## clean amorphous InGaZnO$_4$, O atom (bonded to C and Si, and to Zn of the surface) of intact adsorbed Si(OEt)4, coverage 0.86 per nm²
r2SCAN ΔSCF on r2SCAN+rVV10 geometries results
remark: not checked against measurements; one small patch, and a learned potential made the glass; at best metastable, as a reacted form is lower
core-level O 1s binding-energy shift (relative to O bonded to C and Si in gaseous Si(OEt)4): 0.71 eV
initial-state part of the O 1s shift (relative to O bonded to C and Si in gaseous Si(OEt)4): 2.14 eV
final-state (screening) part of the O 1s shift (relative to O bonded to C and Si in gaseous Si(OEt)4): -1.43 eV

## otherwise H-terminated Si(001)-(2×1) with rebonded SB steps, reaction SiH3CH3(g) → SiH2CH3* + H* (dissociative adsorption) at the two atoms of the upper terrace's last dimer (bare Si and bare Si), 4.73 nm² cell
transition-state theory on HSE06-D3(BJ)//r2SCAN+rVV10 results
remark: r2SCAN+rVV10 missed its lab check on barriers
log10 of the rate of crossing the barrier in s⁻¹ (from the gas at 1 Torr, per free site, 400 °C): 3.1
log10 of the rate of crossing the barrier in s⁻¹ (from the gas at 1 Torr, per free site, 600 °C): 2.8
log10 of the rate of crossing the barrier in s⁻¹ (from the gas at 1 Torr, per free site, 800 °C): 2.7
log10 of the rate of crossing the barrier in s⁻¹ (from the gas at 1 Torr, per free site, 1000 °C): 2.6
log10 of the rate constant of crossing the barrier in s⁻¹ (from the adsorbed state, 400 °C): 10.8
log10 of the rate constant of crossing the barrier in s⁻¹ (from the adsorbed state, 600 °C): 11.1

## amorphous In-Ga-Zn oxide (In:Ga:Zn = 4:2:3), Zn atom (bonded to 3 O and 1 H; to 4 O without the defect; 1.71 Å from the defect) at an O vacancy holding one H (charge +1; as H on metal; the missing O was bonded to 1 In, 1 Ga and 2 Zn; nearest metals Zn at 1.9 Å, Zn at 2.0 Å, Ga at 2.9 Å, Ga at 3.0 Å and In at 3.7 Å)
r2SCAN results
remark: such values missed their lab check; a learned potential made the glass; includes a lasting rearrangement of the glass
quadrupole coupling C_Q of ⁶⁷Zn: 23.3 MHz
field-gradient asymmetry η: 0.32

## BMe3 adsorbed on fluorinated monoclinic HfO2(-111), with 18.3 F per nm², coverage 0.76 per nm², intact
r2SCAN+rVV10 results
remark: the surface is metastable, as it has a lower form
net Bader charge on the adsorbate: 0.03 e
vacuum level shift on adsorption: -0.11 eV

## gas-phase dissociative electron attachment e⁻ + Ta(NtBu)(OH)2 → Ta(NtBu)(OH) + OH⁻
ωB97M-V//ωB97X-D3(BJ) results
remark: not checked against measurements; spin-contaminated
thermochemical threshold energy at 0 K: 3.76 eV

## rutile SnO$_2$ (No. 136), $\mathrm{Pd_{Sn}}$ defect
HSE06 results
distance from the Pd atom to its nearest neighbour, O (charge +1): 1.92 Å
displacement of the Pd atom from the lattice site (charge +1): 0.00 Å
distance from the Pd atom to its nearest neighbour, O (charge 0): 2.01 Å
displacement of the Pd atom from the lattice site (charge 0): 0.00 Å
distance from the Pd atom to its nearest neighbour, O (charge -1): 2.03 Å
displacement of the Pd atom from the lattice site (charge -1): 0.00 Å

## amorphous Si3N4 with 4.3 F and 4.3 NH per nm², etch step (*N)SiF3 + COF2(g) → *N(COF) + SiF4(g) (COF2 breaking the last Si-N back bond; once the site has reacted with 2 HF), at the Si that starts bonded to F at 1.57, F at 1.58, F at 1.58 and N at 1.67 Å, whose 1.67 Å bond breaks, 1.16 nm² cell
transition-state theory on RPBE//r2SCAN+rVV10 results
remark: r2SCAN+rVV10 missed its lab check on barriers; its edge-sharing tetrahedra may be unusually reactive; one patch of a glass that a learned potential made; one site of one small amorphous model; the surface is metastable, as it has a lower form
log10 of the rate of crossing the barrier in s⁻¹ (from the gas at 1 Torr, per free site, 25 °C): -43.4
log10 of the rate of crossing the barrier in s⁻¹ (from the gas at 1 Torr, per free site, 250 °C): -24.8
log10 of the rate of crossing the barrier in s⁻¹ (from the gas at 1 Torr, per free site, 600 °C): -14.7

## supported Mo_6 cluster on bare GaN(10$\bar{1}$0), lowest form found, unreacted with the surface
PBEsol results
remark: the same calculation in r2SCAN+rVV10 missed its lab check; a larger cell may hold a lower, longer shape; the program warned about an electronic state; the flat form isn't level
binding energy per atom against isolated adatoms (positive if bound): 1.80 eV
energy to detach one atom as an isolated adatom: 2.53 eV
energy per atom relative to the bulk metal: 1.98 eV
binding energy per atom against free atoms (positive if bound): 5.14 eV